DFT results

r2SCAN+U gives Li₁₃Co₆RuO₂₀ (P1) a volume of 8.1 Å3/atom.
r2SCAN+U predicts that Cs₂Co₂O₅ (C2/m) has a crystal density of 4.43 g/cc.
hybrid DFT (HSE06) predicts that Sr₂PbF₆ (P3̄m1) has a calculated band-gap energy of 6.11 eV.
DFT (r2SCAN) gives TaMn (Pm3̄m) a shear modulus of 129.4 GPa and a Young modulus of 332 GPa.
DFT (PBE) gives PbF₃ (R3̄) a crystal density of 7.32 g/cc, an energy relative to the most stable decomposition products of 63 meV/atom and a cohesive energy (E_coh) of 3.66 eV/atom.
DFT (r2SCAN) gives Li₃SbS₃ (R3c) a formation enthalpy of -1.09 eV/atom.
DFT (r2SCAN) predicts that AuUTe (Pnma) has a largest local moment of 2.68 μB, a μ_0M_s of 0.42 T, a spin polarization ratio at the Fermi energy (absolute value) of 97 % and a magnetic energy difference ΔE = E_other − E_FM (lowest-energy other order) of 21 meV per magnetic atom.
DFT (r2SCAN) predicts that Gd₂Co₃Be (R3̄m) has a volume of 15.7 Å3/atom.
DFT (r2SCAN) gives YTa₂Ni₉ (R3̄m) a volume of 12.8 Å3/atom.
r2SCAN+U gives ordered W₀.₅Mo₀.₅IBr₂ (C2) a volume of 35.7 Å3/atom.
r2SCAN+U fit to orders, Monte Carlo predicts that perovskite KNiF3 (Pm-3m) (transition: Néel) has a T_N from exchange constants fitted to spin-configuration energies of 193 K. In the lab, KNiF3 (Pm-3m) shows a Néel temperature of 250 K (cubic perovskite).
r2SCAN+U+rVV10 predicts that RbMnO2 (C2/m) has a magnetic energy difference ΔE = E_other − E_FM (lowest-energy other order) of -38.2 meV per magnetic atom.